Simulation summary

When a peroxide defect formed by hole self-trapping (charge state +2) in low-density a-InGaZnO4 (5.53 g/cm³) (located within a few Å of an O atom contributing to the VBM, whose bonds were originally 1.82 Å to Ga, 2.03 Å to Zn and 2.05 Å to In) is calculated with DD-PBE0 (remark: a learned potential made the glass; not checked against measurements, and a related check on crystals missed; one site in one model), the transition level below conduction band (+2/0) is 2.03 eV and the transition level above valence band (+2/0) is 1.68 eV.